an isolated neutral Ca–Ir atom pair (lowest electronic state found, relative to the separate atoms) was studied in scalar-relativistic MP2 (remark: not checked against measurements; lacks spin-orbit coupling, which matters here), where its pair interaction energy at an interatomic distance of 1 Å equals 138.6 eV, its pair interaction energy at an interatomic distance of 1.1 Å equals 84.88 eV, its pair interaction energy at an interatomic distance of 1.2 Å equals 51.55 eV, its pair interaction energy at an interatomic distance of 1.3 Å equals 30.42 eV, its pair interaction energy at an interatomic distance of 1.4 Å equals 17.04 eV and its pair interaction energy at an interatomic distance of 1.8 Å equals -0.765 eV.
A Mg atom (bonded to 7 C, and to O of the surface) of intact adsorbed MgCp2 on (101)-oriented α-cristobalite SiO2 with a single-silanol surface concentration of 4.9 × 10¹⁴ cm⁻² (coverage 0.61 per nm²) was studied in HSE06 ΔSCF on r²SCAN+rVV10 geometries (remark: not checked against measurements; partly dissociated, with a bond stretched by over 18%), where its core-level Mg 2p3/2 binding-energy shift (relative to Mg bonded to 10 C in gaseous MgCp2) equals -0.21 eV.